Simulation summary

* (110) InRbPo surface in Cmcm, No. 63, d_slab = 8.9 Å: r²SCAN electron affinity 3.67 eV
* (010) Na2HOBr surface in P21/m, No. 11, d_slab = 5.6 Å: DFT-LDA electron affinity 2.42 eV
* Cs2KMoF6 in Fm-3m: r²SCAN largest spin moment on one atom 1.973 μB
* Sn2LaMg in I-42m, No. 121, Sr_La (12-fold site), on 1 of 8 sublattice sites: HISS density of states within about 0.4 eV of the Fermi level 0.232 states/eV per atom
* Sc3YLa4O12 in P-1, No. 2: GGA-PBEsol formation energy -3.62 eV per atom
* PbCd2STe2 in P3m1, (11-20) surface, 11.7 Å film: TASK electron affinity 2.62 eV
* vanadium aluminium carbide MAX phase in P63/mmc, No. 194, Pd_Al, on 1 of 8 sublattice sites: OFR2 (remark: doubtful: it includes the strain energy of another functional's geometry) substitution energy 0.35 eV
* Pd2Pt9Ti in P4/mmm, No. 123, Ni_Pd, on 1 of 4 sublattice sites: r2SCAN+rVV10 density of states within about 0.4 eV of the Fermi level 1.030 states/eV per atom, spin polarisation near the Fermi level -9.73 %, net spin moment of the cell 1.805 μB, largest spin moment on one atom 1.035 μB